First-principles data

According to PBEsol+D3(BJ), C28H26Sn2 (P-1) has a m<sub>e</sub>* of 3.03 mₑ.

According to GLLB-SC, HgZn<sub>2</sub>S<sub>2</sub>Te (I-4m2) (P = 3 GPa) has a m<sub>e</sub>* of 0.11 mₑ.

According to DFT (r2SCAN), Sc<sub>2</sub>Sr<sub>3</sub>O<sub>5</sub>Te (P4/mmm) has a m<sub>e</sub>* of 0.48 mₑ.

According to PBEsol+U, Au<sub>3</sub>CoC<sub>6</sub>N<sub>6</sub> (P-31m) (remark: doubtful) has a m<sub>e</sub>* of 1.60 mₑ.

At the DFT (PBEsol) level, CdPb<sub>5</sub>Se<sub>3</sub>Te<sub>3</sub> (P3m1) (-1.5% (11-20) biaxial strain) shows a m<sub>e</sub>* of 0.16 mₑ.

According to HSE06+D3, VOBr<sub>3</sub> (Aem2) (remark: doubtful) has a m<sub>e</sub>* of 4.07 mₑ.

At the DFT (r2SCAN) level, LuAlLa<sub>2</sub>O<sub>6</sub> (Pm) (uniaxial strain ε = +2% along [001]) shows a m<sub>e</sub>* of 0.55 mₑ.

According to DFT (PBEsol), HfSn3O8 (P2) (at 3 GPa) has a m<sub>e</sub>* of 0.28 mₑ.

According to HSE06+D3, sulfur (Cmcm) (P = 6 GPa) has a m<sub>e</sub>* of 0.44 mₑ.

In the lab, unstrained WO3 (P21/c) shows an electron mass of 0.9 m_e (298 K, approximate value). At the DFT (PBEsol) level, tetragonal WO3 (P4/ncc) (+1.2% uniaxial strain along [100]) (remark: doubtful) shows a m<sub>e</sub>* of 0.24 mₑ.

At the DFT (r2SCAN) level, MgZn2InGaO6 (Pm) (+1% biaxial strain in the (001) plane) shows a m<sub>e</sub>* of 0.24 mₑ.

At the DFT (r2SCAN) level, Rb2ZnSnTe4 (I-42m) shows a m<sub>e</sub>* of 0.36 mₑ.

At the DFT (r2SCAN) level, Mg<sub>5</sub>CaSe<sub>6</sub> (C2/m) (+1.6% (100) biaxial strain) shows a m<sub>e</sub>* of 0.36 mₑ.

According to WC, Li2CdSiSe2Te2 (Fmm2) (remark: doubtful) has a m<sub>e</sub>* of 0.24 mₑ.

According to DFT (PBEsol), Zr<sub>2</sub>La<sub>2</sub>Se<sub>7</sub> (Fd-3m) has a m<sub>e</sub>* of 0.27 mₑ.

At the DFT (r2SCAN) level, Bi<sub>3</sub>Au<sub>3</sub>Te<sub>5</sub>Se (Cm) (remark: doubtful: the gap is so narrow that the bands may be inverted) shows a m<sub>e</sub>* of 0.15 mₑ.